DFT results

Q: What does DD-r²SCAN give for the Mg-Sn pair (MgC–SnC) in diamond (C) (lowest-energy structure taken separately for each charge)?
A: The relaxation volume at charge -1, Fermi level at the top of the valence band is 24.0 Å^3, the relaxation volume at charge -1, Fermi level at the bottom of the conduction band is 23.1 Å^3, the lowest (most negative or least positive) strain derivative of the formation energy among defect orientations, (001) biaxial tension, charge state -1, Fermi level at the valence band maximum is -1331 meV/%, the maximum dE_f/dε over defect orientations for biaxial tensile strain in the (001) plane, q = -1, E_F at the VBM is -1208 meV/%, the strain derivative of the defect formation energy for uniaxial stress along [110] (tensile strain positive), charge state -1, E_F at the VBM, minimum over defect orientations is -967 meV/% and the upper limit over orientations of the formation energy vs. tensile strain slope, uniaxial stress along [110], charge -1, Fermi energy at the valence band edge is -350 meV/%.

Task: estimate the DD-r²SCAN result for the Mg-Y pair (MgHf–YHf) in monoclinic HfO2 (lowest-energy structure taken separately for each charge) (remark: the pair may not be bound; not checked against measurements).
Answer: relaxation volume at charge -3, Fermi level at the top of the valence band 12.0 Å^3, relaxation volume at charge -3, Fermi level at the bottom of the conduction band 8.2 Å^3, dΔE_f/dε for (001) in-plane biaxial strain (positive in tension), q = -3, ε_F = 0 at the VBM -223 meV/% and dE_f/dε (uniaxial stress ∥ [100], tensile ε > 0, q = -3, E_F = E_VBM) -191 meV/%

Q: What does r2SCAN meta-GGA give for Ru migration by the vacancy mechanism in RuSi in Pm-3m (self-diffusion)?
A: The ground-state relaxation volume is -5.9 Å^3 and the relaxation volume at the saddle point is 2.8 Å^3.

Q: What does HSE06 hybrid DFT give for Ti on Y's site in cubic Y2O3 in Ia-3 (in its lowest form at each charge) (remark: not checked against measurements)?
A: The relaxation volume at charge +1, Fermi level at the top of the valence band is -15.2 Å^3, the relaxation volume at charge +1, Fermi level at the bottom of the conduction band is -10.6 Å^3, the dΔE_f/dε for (001) in-plane biaxial strain (positive in tension), q = +1, ε_F = 0 at the VBM is 144 meV/%, the strain derivative of the defect formation energy for uniaxial stress along [110] (tensile strain positive), charge state +1, E_F at the VBM, minimum over defect orientations is 42 meV/% and the upper limit over orientations of the formation energy vs. tensile strain slope, uniaxial stress along [110], charge +1, Fermi energy at the valence band edge is 74 meV/%.

Task: estimate the r2SCAN meta-GGA result for Al on Si's site next to a vacancy of C in 3C-SiC in F-43m (in its lowest form at each charge) (remark: not checked against measurements).
Answer: relaxation volume at charge +1, Fermi level at the top of the valence band 1.8 Å^3, relaxation volume at charge +1, Fermi level at the bottom of the conduction band 1.3 Å^3, dΔE_f/dε for (001) in-plane biaxial strain (positive in tension), q = +1, ε_F = 0 at the VBM -34 meV/%, strain derivative of the defect formation energy for uniaxial stress along [110] (tensile strain positive), charge state +1, E_F at the VBM, minimum over defect orientations -28 meV/% and upper limit over orientations of the formation energy vs. tensile strain slope, uniaxial stress along [110], charge +1, Fermi energy at the valence band edge -9 meV/%

Q: What does r2SCAN meta-GGA give for the B-N pair (BSi–NO) in Si2N2O in Cmc2_1 (lowest-energy structure taken separately for each charge) (remark: not checked against measurements)?
A: The V_rel (q = 0) is -6.1 Å^3.

Task: estimate the DFT (PBEsol) result for interstitial O in CaF2 in Fm-3m (in the lowest form on its migration path) (remark: a rival form or path lies close; not checked against measurements).
Answer: V_rel (q = 0) 8.9 Å^3

Task: estimate the HSE06 hybrid DFT result for the Se-vacancy pair (SeP–VIn) in cubic InP in F-43m (lowest-energy structure taken separately for each charge).
Answer: relaxation volume at charge -2, Fermi level at the top of the valence band -14.6 Å^3, relaxation volume at charge -2, Fermi level at the bottom of the conduction band -43.0 Å^3, dΔE_f/dε for (001) in-plane biaxial strain (positive in tension), q = -2, ε_F = 0 at the VBM 59 meV/% and dE_f/dε (uniaxial stress ∥ [110], tensile ε > 0, q = -2, E_F = E_VBM) 29 meV/%

Task: estimate the HSE06 hybrid DFT result for the Ge-Mg pair (GeGa–MgGa) in monoclinic Ga2O3 (lowest-energy structure taken separately for each charge) (remark: not checked against measurements).
Answer: V_rel (q = 0) 1.8 Å^3, dE_f/dε for biaxial strain in the (001) plane, tension positive, q = 0 -35 meV/% and dE_f/dε (uniaxial stress ∥ [100], tensile ε > 0, q = 0) -19 meV/%

Q: What does r2SCAN meta-GGA give for an additional atom of chlorine in PdSi in Pnma (in a Si site, the original Si pushed off it)?
A: The ΔV_rel, 192-site supercell is 29.0 Å^3, the minimum interatomic distance between the defect atom and Pd is 2.51 Å and the net atomic charge of the Cl defect atom from Bader analysis is -0.56 e.

Q: What does HSEsol give for the Al-Cl pair (AlZr–ClO) in monoclinic ZrO2 in P2_1/c (lowest-energy structure taken separately for each charge) (remark: not checked against measurements)?
A: The V_rel (q = 0) is 4.8 Å^3, the dE_f/dε for biaxial strain in the (001) plane, tension positive, q = 0 is 24 meV/% and the dE_f/dε (uniaxial stress ∥ [100], tensile ε > 0, q = 0) is -19 meV/%.

Q: What does DFT (PBEsol) give for the F-vacancy pair (FO–VO) in rhombohedral LaAlO3 (at the energy minimum of the migration path) (remark: rough, as the host's stress is far from linear; the pair may not be bound; a rival form or path lies close; not checked against measurements)?
A: The relaxation volume at charge +3, Fermi level at the top of the valence band is 2.0 Å^3 and the relaxation volume at charge +3, Fermi level at the bottom of the conduction band is -1.5 Å^3.

Q: What does HSE06 hybrid DFT give for the Al-Cu pair (AlZn–CuZn) in wurtzite ZnO in P6_3mc (lowest-energy structure taken separately for each charge) (remark: not checked against measurements)?
A: The relaxation volume at charge +1, Fermi level at the top of the valence band is -2.5 Å^3, the relaxation volume at charge +1, Fermi level at the bottom of the conduction band is 0.1 Å^3, the dΔE_f/dε for (001) in-plane biaxial strain (positive in tension), q = +1, ε_F = 0 at the VBM is -6 meV/%, the strain derivative of the defect formation energy for uniaxial stress along [100] (tensile strain positive), charge state +1, E_F at the VBM, minimum over defect orientations is -17 meV/% and the upper limit over orientations of the formation energy vs. tensile strain slope, uniaxial stress along [100], charge +1, Fermi energy at the valence band edge is 6 meV/%.

Q: What does r2SCAN meta-GGA give for the Al-Zn pair (AlSn–ZnSn) in rutile SnO2 in P4_2/mnm (lowest-energy structure taken separately for each charge) (remark: not checked against measurements)?
A: The relaxation volume at charge -2, Fermi level at the top of the valence band is -5.5 Å^3 and the relaxation volume at charge -2, Fermi level at the bottom of the conduction band is -22.7 Å^3.

Q: What does DD-r²SCAN give for the B-Ga pair (BGa–GaAs) in zincblende GaAs in F-43m (lowest-energy structure taken separately for each charge)?
A: The relaxation volume at charge +1, Fermi level at the top of the valence band is -10.9 Å^3, the relaxation volume at charge +1, Fermi level at the bottom of the conduction band is 7.4 Å^3, the lowest (most negative or least positive) strain derivative of the formation energy among defect orientations, (001) biaxial tension, charge state +1, Fermi level at the valence band maximum is 51 meV/%, the maximum dE_f/dε over defect orientations for biaxial tensile strain in the (001) plane, q = +1, E_F at the VBM is 62 meV/%, the strain derivative of the defect formation energy for uniaxial stress along [110] (tensile strain positive), charge state +1, E_F at the VBM, minimum over defect orientations is -3 meV/% and the upper limit over orientations of the formation energy vs. tensile strain slope, uniaxial stress along [110], charge +1, Fermi energy at the valence band edge is 64 meV/%.

Q: What does HSE06 hybrid DFT give for the S-S pair (SN–SN) in wurtzite AlN (lowest-energy structure taken separately for each charge) (remark: not checked against measurements)?
A: The relaxation volume at charge -1, Fermi level at the top of the valence band is 31.7 Å^3, the relaxation volume at charge -1, Fermi level at the bottom of the conduction band is 24.7 Å^3, the dΔE_f/dε for (001) in-plane biaxial strain (positive in tension), q = -1, ε_F = 0 at the VBM is -633 meV/%, the strain derivative of the defect formation energy for uniaxial stress along [100] (tensile strain positive), charge state -1, E_F at the VBM, minimum over defect orientations is -241 meV/% and the upper limit over orientations of the formation energy vs. tensile strain slope, uniaxial stress along [100], charge -1, Fermi energy at the valence band edge is -192 meV/%.

Q: What does r2SCAN meta-GGA give for a Cl interstitial (Cl(i)) in W in Pm-3n (most stable position, Cl coordination: 5 W) (remark: rough, from a coarse k-mesh)?
A: The defect relaxation volume is 16.3 Å^3.

Task: estimate the r2SCAN meta-GGA result for the Al-Si pair (AlIn–SiIn) in bixbyite In2O3 in Ia-3 (lowest-energy structure taken separately for each charge) (remark: not checked against measurements).
Answer: relaxation volume at charge +1, Fermi level at the top of the valence band -18.3 Å^3, relaxation volume at charge +1, Fermi level at the bottom of the conduction band -12.9 Å^3, lowest (most negative or least positive) strain derivative of the formation energy among defect orientations, (001) biaxial tension, charge state +1, Fermi level at the valence band maximum 127 meV/%, maximum dE_f/dε over defect orientations for biaxial tensile strain in the (001) plane, q = +1, E_F at the VBM 281 meV/%, strain derivative of the defect formation energy for uniaxial stress along [110] (tensile strain positive), charge state +1, E_F at the VBM, minimum over defect orientations -17 meV/% and upper limit over orientations of the formation energy vs. tensile strain slope, uniaxial stress along [110], charge +1, Fermi energy at the valence band edge 135 meV/%

Task: estimate the r2SCAN meta-GGA result for the Au-Sn pair (AuSi–SnSi) in diamond cubic Si (lowest-energy structure taken separately for each charge) (remark: the spin is unsure).
Answer: relaxation volume at charge -1, Fermi level at the top of the valence band 13.6 Å^3, relaxation volume at charge -1, Fermi level at the bottom of the conduction band 16.4 Å^3, lowest (most negative or least positive) strain derivative of the formation energy among defect orientations, (001) biaxial tension, charge state -1, Fermi level at the valence band maximum -139 meV/%, maximum dE_f/dε over defect orientations for biaxial tensile strain in the (001) plane, q = -1, E_F at the VBM -86 meV/%, strain derivative of the defect formation energy for uniaxial stress along [110] (tensile strain positive), charge state -1, E_F at the VBM, minimum over defect orientations -110 meV/% and upper limit over orientations of the formation energy vs. tensile strain slope, uniaxial stress along [110], charge -1, Fermi energy at the valence band edge 23 meV/%

Q: What does HSE06 hybrid DFT give for the Hf-vacancy pair (HfAl–VAl) in theta-Al2O3 (lowest-energy structure taken separately for each charge) (remark: not checked against measurements)?
A: The relaxation volume at charge -1, Fermi level at the top of the valence band is 7.9 Å^3 and the relaxation volume at charge -1, Fermi level at the bottom of the conduction band is 0.6 Å^3.

Task: estimate the HSE06 hybrid DFT result for W on Hf's site next to a vacancy of O in HfZrO4 in Pc (an ordered alloy, in its lowest form at each charge) (remark: the spin is unsure; not checked against measurements).
Answer: relaxation volume at charge +2, Fermi level at the top of the valence band -5.1 Å^3, relaxation volume at charge +2, Fermi level at the bottom of the conduction band -1.6 Å^3, dΔE_f/dε for (001) in-plane biaxial strain (positive in tension), q = +2, ε_F = 0 at the VBM 36 meV/% and dE_f/dε (uniaxial stress ∥ [100], tensile ε > 0, q = +2, E_F = E_VBM) -38 meV/%

Task: estimate the RPBE result for P at a vacancy trap site in Co in P6_3/mmc (FM, P coordinated by 12 Co) (remark: rough, from a coarse k-mesh).
Answer: defect relaxation volume -1.9 Å^3

Task: estimate the DD-r²SCAN result for the Cd-vacancy pair (CdGa–VGa) in zincblende GaP in F-43m (lowest-energy structure taken separately for each charge) (remark: not checked against measurements).
Answer: relaxation volume at charge -2, Fermi level at the top of the valence band -10.6 Å^3, relaxation volume at charge -2, Fermi level at the bottom of the conduction band -4.9 Å^3, lowest (most negative or least positive) strain derivative of the formation energy among defect orientations, (001) biaxial tension, charge state -2, Fermi level at the valence band maximum 4 meV/%, maximum dE_f/dε over defect orientations for biaxial tensile strain in the (001) plane, q = -2, E_F at the VBM 199 meV/%, strain derivative of the defect formation energy for uniaxial stress along [110] (tensile strain positive), charge state -2, E_F at the VBM, minimum over defect orientations -26 meV/% and upper limit over orientations of the formation energy vs. tensile strain slope, uniaxial stress along [110], charge -2, Fermi energy at the valence band edge 221 meV/%

Task: estimate the HSE06 hybrid DFT result for the Ca-S pair (CaGa–SN) in wurtzite GaN in P6_3mc (lowest-energy structure taken separately for each charge) (remark: not checked against measurements).
Answer: V_rel (q = 0) 22.3 Å^3, dE_f/dε for biaxial strain in the (001) plane, tension positive, q = 0 -530 meV/% and dE_f/dε (uniaxial stress ∥ [100], tensile ε > 0, q = 0) -180 meV/%